formula	symmetry	method	ε<sub>2</sub> at 3 eV excluding the intraband (Drude) term	ε<sub>2</sub> at 5 eV excluding the intraband (Drude) term
IrPtCu<sub>2</sub>	R-3m	DFT-r2SCAN	12	5.5